When SiC (space group F-43m) (on the lattice of GeC) is calculated with DFT-LDA, the calculated energy gap is 1.40 eV. Measurements on unstrained SiC (3C, F-43m) find a band gap of 2.36 eV (298 K).
We ran EAM (force field) on rhombohedral Pd-Au compound PdAu (space group R-3m) (ε_biax = -0.5% in the (10-10) plane) and found that its strain-induced change in total energy is 0.449 meV/atom and its avg. in-plane stress (+ = tension) is -0.903 GPa.
When trigonal MoSeTe (space group P-3m1) is calculated with optB88-vdW, the V/N is 24.5 A^3/atom.
When trigonal ordered AuGa0.5Al0.5O2 (space group P-3m1) (lattice fixed to that of In2GaAlO4) is calculated with DFT-LDA (remark: doubtful), the density of electronic states g(E) within roughly 0.2 eV on either side of the Fermi level is 0.078 states/eV per atom.
We ran GGA-PBE on cubic ordered InSb0.25P0.75 (space group P-43m) (remark: without LO-TO splitting) and found that its ω_max(Γ) is 283 cm-1.
When Sc2GaN3 (space group P-3m1) (-2.4% uniaxial strain along [11-20]) is calculated with DFT-LDA, the calculated energy gap is 0.61 eV.
We ran PET-OMAD-S (machine-learned potential) on MgCdIn4Te8 (space group F-43m) and found that its incompressibility is 42 GPa.
We ran GGA-PBEsol on CuInSn2O6 (space group Pmm2) (+2.4% uniaxial strain along [001]) and found that its density of electronic states g(E) within roughly 0.2 eV on either side of the Fermi level is 0.232 states/eV per atom, its spin polarisation near the Fermi level is -74.53 %, its largest atomic spin magnetic moment is 0.184 μB, its strain-induced change in total energy is 2.331 meV/atom and its tension-positive uniaxial stress is 2.272 GPa.